Calculated properties

- CuAuCa2P2 (#187), -0.5% biaxial strain in the (10-10) plane: r2SCAN lowest q = 0 optical phonon frequency ν_opt (minus sign if imaginary) 74.46 cm-1
- orthorhombic perovskite potassium niobium oxide, -1.2% biaxial strain in the (001) plane: PBEsol lowest q = 0 optical phonon frequency ν_opt (minus sign if imaginary) 140.6 cm-1, direction-averaged optical dielectric constant 5.495, isotropically averaged refractive index n(λ → ∞) 2.344; vs observed: unstrained KNbO3 (Amm2): electronic permittivity 4.5 (single crystal, at 1060 nm, square of refractive index at 1.06 um), refractive index 2.2 (single crystal, at 633 nm)
- alpha-germanium monotelluride, +0.75% shear strain between [0001] and [1-100]: HSE06 lowest q = 0 optical phonon frequency ν_opt (minus sign if imaginary) 105.2 cm-1
- GaIn4P3As2 (#160), +3% uniaxial strain along [11-20], other dimensions held: MACE-MPA-0 (machine-learned potential) lowest q = 0 optical phonon frequency ν_opt (minus sign if imaginary) 34.63 cm-1
- Pd2La2GeAs (#187), at 1 GPa: PET-OMAD-S (machine-learned potential) lowest q = 0 optical phonon frequency ν_opt (minus sign if imaginary) -46.54 cm-1
- Pt3Fe2 (#139), on the lattice of Fe2Ni3: EAM (force field) lowest q = 0 optical phonon frequency ν_opt (minus sign if imaginary) 83.48 cm-1
- AuLiBa2O4 (#123): CAM-B3LYP lowest q = 0 optical phonon frequency ν_opt (minus sign if imaginary) -80.48 cm-1
- Ga2FeTe4 (#111), -2.4% uniaxial strain along [001]: PET-OMat-S (machine-learned potential) (remark: not the ground state) lowest q = 0 optical phonon frequency ν_opt (minus sign if imaginary) 51.17 cm-1
- AgSr2As (#166): MACE-MPA-0 (machine-learned potential) lowest q = 0 optical phonon frequency ν_opt (minus sign if imaginary) 66.71 cm-1
- Al5P2AsSb2 (#160), on the lattice of Ga5P2AsSb2: MACE-MPA-0 (machine-learned potential) lowest q = 0 optical phonon frequency ν_opt (minus sign if imaginary) 44.97 cm-1
- TlMgYCl6 (P312): r2SCAN lowest q = 0 optical phonon frequency ν_opt (minus sign if imaginary) 35.70 cm-1, direction-averaged optical dielectric constant 2.876, isotropically averaged refractive index n(λ → ∞) 1.696, birefringence n∥ − n⊥ relative to the optic axis -0.012
- Ga3InTe3S (#156), -2% biaxial strain in the (0001) plane: HSE06+D3 lowest q = 0 optical phonon frequency ν_opt (minus sign if imaginary) 16.22 cm-1
- SiBr2Cl (C2/m), at 1 GPa: LDA lowest q = 0 optical phonon frequency ν_opt (minus sign if imaginary) 41.84 cm-1
- In4PN2Sb (#115): MACE-MPA-0 (machine-learned potential) lowest q = 0 optical phonon frequency ν_opt (minus sign if imaginary) 34.02 cm-1
- CsRbMg3SiAs4 (P2), +3% shear strain between [010] and [100]: r2SCAN lowest q = 0 optical phonon frequency ν_opt (minus sign if imaginary) 42.03 cm-1, direction-averaged optical dielectric constant 6.271, isotropically averaged refractive index n(λ → ∞) 2.504
- Al3Pt2 (#139), on the lattice of Ru2Al3: PET-MAD-S 1.6 (machine-learned potential) lowest q = 0 optical phonon frequency ν_opt (minus sign if imaginary) 84.36 cm-1